According to HSE06 on r2SCAN geometries, interstitial Ag in amorphous SiBCN containing 8% H (q = +1, E_F = E_g/2 above the VBM, average of the lowest-energy sites of all cells) (remark: not checked against measurements; the glass is a bond-switching model; the guest binds to a flaw of the glass in some cells; the glass settled further in some cells) has an E_sol (ref. free Ag atom) of -1.48 eV.
According to HISS, an O vacancy decorated with 2 H atoms in the interfacial region of Al2SiO5 on GaN(0001) (a-Al2SiO5/GaN(0001) Ga-face, interface 1, 0.8 Å into the a-Al2SiO5) (remark: one site in one model; a lower structure may be missing; the passivant doesn't stay bonded at the defect; its depth differs with its charge; not checked against measurements) has an E_b relative to 2 isolated H atoms (E_b > 0 if bound), E_F at the valence band maximum of GaN of 9.45 eV.
At the one-shot HSE06 on r2SCAN+rVV10 orbitals and geometries level, a free-standing (-111) film of 6 cation layers cut from monoclinic (P21/c) Hf0.5Zr0.5O2 (Hf and Zr in alternate planes, bare, doped with 1 Ta for Hf and 1 N for O per 44 Å² cell, dopants in the outermost cation layer) (remark: not checked against measurements) shows a solution energy for uptake of monoclinic TaON and release of monoclinic HfO2 of 0.052 eV per Ta.
At the RPBE-D3//r2SCAN+rVV10 level, GaMe3 adsorbed on GaN(10-10), with one F on each top Ga and one H on each top N (associative (non-dissociative) adsorption at 1.01 nm⁻²) (remark: not checked against measurements; at best metastable, as a reacted form is lower in r2SCAN+rVV10) shows an adsorption energy (negative if bound) of -0.63 eV.
According to PBEsol ΔSCF on r2SCAN geometries, a Ti atom (bonded to 3 O at 1.91 to 2.14 Å and 4 N at 2.07 to 2.58 Å; bonded to the added O; 0.4 Å outside the electrode's outer plane) at O on N's site (in the electrode's outer plane) in a stack of monoclinic ZrO2(010) between TiN(001) electrodes with 5.5 more O per nm² (remark: atoms' shifts narrowly missed their lab check; one small model of the interface) has an E_B(Ti 2p, with defect) − E_B(Ti 2p, same atom without defect) of 0.09 eV, an initial-state part of the defect-induced Ti 2p BE shift (same atom, with vs. without the defect) of 0.31 eV and a Ti 2p chemical shift due to final-state effects, relative to the same atom in the defect-free system of -0.22 eV.
According to ωB97M-V//ωB97X-D3(BJ), the ligand redistribution RuCl4(g) + GeH4(g) → RuHCl3(g) + GeH3Cl(g) (remark: not checked against measurements; a ground state's spin is unsure) has an enthalpy of reaction at 298 K of -52.1 kJ/mol, a Δ_rG(100 °C, 1 bar) of -61.4 kJ/mol, a Δ_rG(200 °C, 1 bar) of -64.4 kJ/mol, a Δ_rG(300 °C, 1 bar) of -67.5 kJ/mol and a Δ_rG(400 °C, 1 bar) of -70.6 kJ/mol.
According to r2SCAN + transition-state theory with a kT/h prefactor, a Ga dangling bond (backed by three As) near the interface of Al2O3 on In0.5Ga0.5As(110) (1.2 Å into the In0.5Ga0.5As from interface 1, the upper (110) face of In0.5Ga0.5As against Al2O3, total charge 0, reaction: Ga-H → bare Ga + H in a nearby bond) (remark: one path at one site in one model; the bonds that change differ from those named; an end point may not be fully relaxed; not checked against measurements) has an order of magnitude, log10(k/s⁻¹), of the forward rate with zero-point vibrational energy correction at 125 °C of -4.5 and an order of magnitude, log10(k/s⁻¹), of the forward rate with zero-point vibrational energy correction at 400 °C of 2.8.
At the transition-state theory on r2SCAN+rVV10 level, the reaction N2H4(g) → N2H3* + H* (dissociative adsorption; N2H3 goes to the In rest atom and H to the In adatom) at an adatom and the nearest rest atom (bare In and bare In) on clean InN(0001)-(2×2) surface with In adatoms (1.30 nm² surface cell) (remark: this method missed its lab check on barriers; a structure isn't fully relaxed; its electronic state is in doubt; the surface has already gained unpaired spins) shows a log10[k(400 °C)/s⁻¹], starting from the adsorbed state of 4.4, a log10[k(550 °C)/s⁻¹], starting from the adsorbed state of 6.1 and a log10[k(700 °C)/s⁻¹], starting from the adsorbed state of 7.2.
According to r²SCAN, a Pb atom occupying a Zr lattice site (Pb_Zr) in monoclinic zirconia (spin state with total moment 1 μB for defect charge -1 and 0 μB for defect charge -2) (remark: one charge is never the lowest (negative U); the host also self-traps holes; such barriers missed their lab check, and real ones can be far lower) has a classical barrier for hole capture at charge state -2 (configuration-coordinate diagram) of 0.63 eV and a Marcus hole-capture barrier, q = -2 of 0.49 eV.
According to a mean-field microkinetic model on optB88-vdW//rev-vdW-DF2 (worse than guessing on published processes), the Ir(Me-amd)(CO)2/CH3CH2OH process for thermal Ir ALD on Ir(111) (doses: 10 Pa for 2 s then 100 Pa for 10 s, with 5 s purges, Me-amd: N,N'-dimethylacetamidinate) (remark: this model missed its lab check; the model has no sink for the precursor's carbon, so any that stays limits growth; no growth of Ir, with solid C favoured; that may be false, as this functional puts deposition too far uphill; not yet steady) has a net per-cycle Ir growth at 100 °C of 0.052 atoms/nm².
At the RPBE//rev-vdW-DF2 level, RuO4 on H-precovered Ru(10-15) (14.8 H/nm²) (surface cell area 1.35 nm²) (remark: the same calculation in rev-vdW-DF2 missed its lab check on clean surfaces; the layer rearranges into a higher form than its reference, and a lower one may exist; the layer has a lower arrangement that the search missed) shows an adsorption energy E_ads (negative = bound) of -2.18 eV.
At the RPBE//rev-vdW-DF2 level, the reaction AlH3(N(CH3)3)* → AlH3* + N(CH3)3* on Al-terminated Al3Ta(110) precovered with 15.1 F per nm² (surface cell area 1.4 nm²) (remark: the surface itself rearranges; the layer rearranges into a lower form than its reference; an adsorbed state may be short-lived; the layer has a lower arrangement that the search missed; counts from the reactant's rearranged layer; the top may be too high, as its layer is in a higher form than the reactant's; the search may have missed a lower arrangement of the layer; may include a further rebuilding of the surface; only an estimate, as no saddle converged) shows a forward activation barrier from the adsorbed reactant of 0.32 eV.